Calculated properties

[optB88-vdW//rev-vdW-DF2] HBr* dissociation to Br* and H* on the Si-terminated Mo3Si(110) surface (remark: not checked against measurements): reaction energy (each species adsorbed separately) = -0.95 eV
[HSE06 on r2SCAN+rVV10 geometries] polar orthorhombic (Pca21) ZrO2 with Al on 12.5% of the cation sites and compensating vacancies on 3.12% of the O sites, stress-free, one quasi-random Zr28Al4O62 cell, uniform polarization reversal through the tetragonal structure (remark: not checked against measurements; the polar phase is strongly distorted; the reversed state isn't stable): barrier to reach the tetragonal phase = 8.8 meV per formula unit
[RPBE//rev-vdW-DF2] Cl-precovered Mo(110) (8.9 Cl per nm²) with adsorbed SiH4, 1.12 nm² cell (remark: a rough estimate, and no saddle): energy to press the molecule through the layer, relative to the gas = 1.87 eV
[r2SCAN ΔSCF on r2SCAN+rVV10 geometries] bare a-InGaZnO4, surface O atom (bonded to 3 Zn, and to Si of the adsorbate; 1.5 Å below the adsorbate-free surface's top heavy atom) beside intact adsorbed SiH2I2, coverage 0.86 per nm² (remark: its lab check passed, but had no case like this; one small patch, and a learned potential made the glass; at best metastable, as a reacted form is lower): core-level O 1s binding energy (from the vacuum level of the adsorbate-free surface, calibrated to one measured line) = 537.64 eV, core-level O 1s binding-energy shift (relative to the substrate's own line) = 1.60 eV, initial-state part of the O 1s shift (relative to the substrate's own line) = 1.38 eV, final-state (screening) part of the O 1s shift (relative to the substrate's own line) = 0.22 eV
[DFT (r2SCAN)] Ti at the coincidence interface of Ru(0001) with Si-terminated 3C-SiC(111), one solute atom per 0.76 nm², matched at 4:3 surface cells, rotated by 30°, SiC strained by 1.4% and 1.4% (remark: this method missed its lab check; an idealized interface, with no sites tried inside the SiC; a lower, rearranged form on a fracture surface isn't counted): Rice-Wang change in the work of separation per solute atom (negative if embrittling) (solute on the Ru fracture surface) = 0.50 eV, change in the work of separation per area (solute on the Ru fracture surface) = 0.11 J/m²
[DFT (r2SCAN)] (Mg, Hf)-codoped w-AlN with Mg on 4.17% and Hf on 4.17% of cation sites, stress-free, one quasi-random Al44Mg2Hf2N48 cell (remark: the same calculation in r2SCAN+rVV10 missed its lab check): optical permittivity perpendicular to c = 4.31, optical permittivity along c = 4.53
[ωB97M-V//ωB97X-D3(BJ)] electron-impact fragmentation of GaF(OH)2 gas into the cation Ga(OH)2⁺ and the atomic anion F⁻ (remark: not checked against measurements): thermochemical threshold energy at 0 K = 9.74 eV
[B2GP-PLYP-D3(BJ)//ωB97X-D3(BJ)] gas-phase EI fragmentation pathway MoClBr2 + e⁻ → MoBr2 + Cl⁺ + 2e⁻ (remark: not checked against measurements): thermochemical threshold energy at 0 K = 16.87 eV
[ωB97M-V/C-PCM//B3LYP-D4] aqueous Si–Si bond cleavage in SiH2(SiH3)-SiH3 (a cluster model of silicon) by H2O with the assistance of H3PO4, 3 further explicit waters, etchant at 1 mol/L, direct path with no adduct (remark: this method missed its lab check; the change with temperature is unreliable): log10 of the Eyring rate per bond in s⁻¹ (80 °C, 1 mol/L of etchant) = -11.0, log10 of the Eyring rate per bond in s⁻¹ (160 °C, 1 mol/L of etchant) = -8.3
[transition-state theory on PBEsol with r2SCAN+rVV10's prefactor] a single Cu adatom at an A step (with a square microfacet), with Zn in every second site of its edge, of Cu(111) (remark: the same calculation in r2SCAN+rVV10 missed its lab check on barriers; the added element's arrangement is assumed): rate per path of descending the step by a hop (25 °C) = 110 s⁻¹, rate per path of descending the step by a hop (100 °C) = 13000 s⁻¹, rate per path of descending the step by a hop (250 °C) = 3e+06 s⁻¹, rate per path of descending the step by a hop (400 °C) = 6.1e+07 s⁻¹
[RPBE//r2SCAN+rVV10] (0001)-oriented α-quartz SiO2 taken from a bare surface of siloxane bridges to a loading of 2.8 adsorbed HCl per nm², removal of one surface atom as H2O(g), 1.44 nm² cell (remark: not checked against measurements; a rebuilt layer, which a real surface needn't reach; an upper bound): removal energy (at the easiest site found, with any ligands taken from the surface) = 0.55 eV
[r2SCAN+rVV10] free-standing (100) slab of antipolar orthorhombic (Pbca) ZrO2 with 4 cation layers, indexed on a 10.1 × 5.3 × 5.1 Å cell, bare (remark: not checked against measurements): surface stress along the cell's 5.08 Å edge (positive if tensile) = -2.44 N/m, surface stress perpendicular to the cell's 5.08 Å edge (positive if tensile) = 0.59 N/m, magnitude of the shear surface stress along the cell's 5.08 Å edge = 0.00 N/m
[HSE06 (partly with r2SCAN force constants) + T-matrix and Boltzmann transport] Si (silicon), Al interstitial defect, charge +1, no free-carrier scattering, 1e20 defects/cm³ (remark: the same calculation in r2SCAN missed its lab check on dopants that give free carriers; from a small supercell, whose images affect the defect strongly): lattice thermal conductivity at 300 K (with only the defect's force-constant change, as if it had no mass) = 131 W/(m K)
[harmonic transition-state theory on RPBE//rev-vdW-DF2] the reaction Ru(C2H5)Cp(CO)2* → Ru(C2H5)Cp(CO)* + CO* on Ru(0001) precovered with 3.1 C2H5 per nm², 1.59 nm² cell (remark: the barrier may be too high, as the path starts above the reactants' lowest state; may be too fast, as any rise to the separated fragments isn't counted): log10 of the reaction probability per collision from the gas (300 °C, if the layer doesn't block it) = -12.0
[ωB97M-V//ωB97X-D3(BJ)] intermediate complex in the gas-phase oxidative addition reaction of Ni(CO)3 with SiH4 yielding NiH(SiH3)(CO)3, singlet, with both the old and the new bonds (remark: not checked against measurements): enthalpy at 298 K relative to the separated reactants = -30.0 kJ/mol
[DFT (r2SCAN)] amorphous multicomponent oxide with In, Ga and Zn cations in a mole ratio of 10:1:1, O atom (neighbours In at 2.07 Å (which has 5 O), In at 2.12 Å (5 O), In at 2.16 Å (5 O); 2.6 Å from the defect) at an O vacancy (charge +2; the missing O was bonded to 3 In and 1 Zn; nearest metals Zn at 2.3 Å, In at 2.3 Å, In at 2.4 Å, In at 2.7 Å and Zn at 3.1 Å) (remark: such values missed their lab check; a learned potential made the glass): quadrupole coupling C_Q of ¹⁷O = 4.71 MHz, field-gradient asymmetry η = 0.27
[HSE06 on r2SCAN+rVV10 geometries] unsupported 8-cation-layer (010) slab cleaved from ferroelectric o-HfO2 (Pca21), polar axis c, with 2 × (O replaced by 2 F) on each face per 26 Å² cell (remark: this method missed its lab check; the k-mesh can miss a band edge): ionisation energy (from the bulk band edge, mean of both faces) = 8.53 eV
[PBEsol + Boltzmann transport] Mo3B2 (space group P4/mbm) (remark: the same calculation in r2SCAN missed its lab check): phonon-limited resistivity at 373 K (along a) = 23.2 μΩ cm, phonon-limited resistivity at 373 K (along c) = 37.6 μΩ cm, phonon-limited resistivity at 373 K (averaged over directions) = 26.6 μΩ cm
[one-shot HSE06 on r2SCAN+rVV10 orbitals and geometries] unsupported 5-cation-layer Hf0.5Zr0.5O2 (-111) slab cleaved from the monoclinic P21/c phase, Hf and Zr in alternate planes, with 4 H2O taken up on each face per 44 Å² cell (remark: not checked against measurements; some molecules are loosely bound and turn easily; sensitive to the arrangement of H): change in ionisation energy from the bare film (from the bulk band edge, mean of both faces) = -1.65 eV
[ωB97M-V/C-PCM//B3LYP-D4] Ge-Si bond oxidation in an aqueous medium with HO2⁻ as the oxidant (SiGe represented by a GeF3-SiH3 cluster), 3 further explicit waters, etchant at 1 mol/L, multistep oxidation (remark: this method missed its lab check): Gibbs energy of the reactant complex relative to the separated reactants (25 °C) = 33.3 kJ/mol, Gibbs energy of the intermediate relative to the separated reactants (with the bond broken and nothing in its place, 25 °C) = -155.0 kJ/mol, Gibbs energy of the second transition state relative to the separated reactants (Ge-O forms and O-O breaks, 25 °C) = -81.9 kJ/mol, Gibbs energy of the product complex relative to the separated reactants (25 °C) = -532.3 kJ/mol
[RPBE//rev-vdW-DF2] reaction 3 Ir(acac)3(g) + 10 SiH2I2(g) → Ir3Si5(s) + 5 SiI4(g) + 9/2 CH3CHCH2(g) + 9 CH2CO(g) + 9/2 C2H4(g) + 9/2 CO2(g) + 10 H2(g), acac: acetylacetonate (remark: this method missed its lab check, putting depositions too far uphill): electronic reaction energy = 4.40 eV, reaction free energy with each gas at 1 bar (200 °C) = -14.95 eV, reaction free energy with each gas at 1 bar (300 °C) = -18.54 eV, reaction free energy with each gas at 1 bar (400 °C) = -22.11 eV
[RPBE on r2SCAN+rVV10 geometries] single Ir atom on freestanding monolayer h-BN with a single B vacancy whose 3 rim atoms are exchanged for O (remark: not checked against measurements): barrier to pass through the sheet from where it lands = 1.56 eV
[DFT (r2SCAN)] zinc-blende ZnS, N substituting for S, in its lowest form at each charge (remark: one charge would lose its carrier to a band; not checked against measurements): transition level above valence band (0/-1) = -0.16 eV, pressure coefficient of the transition level's height above the valence band (0/-1) = -57 meV/GPa, pressure coefficient of the transition level's depth below the conduction band (0/-1) = 115 meV/GPa
[hybrid DFT (HSE06)] polar orthorhombic (Pca21) Hf0.5Zr0.5O2 with Sm on 6.25% of the cation sites and compensating vacancies on 1.56% of the O sites, stress-free, one quasi-random Hf15Zr15Sm2O63 cell, single domain, axis 1 the long one and 3 along the polarization as counted from fluorite (remark: not checked against measurements): elastic constant C11 = 341 GPa, elastic constant C22 = 387 GPa, elastic constant C33 = 385 GPa, elastic constant C23 = 126 GPa, elastic constant C13 = 102 GPa, elastic constant C12 = 133 GPa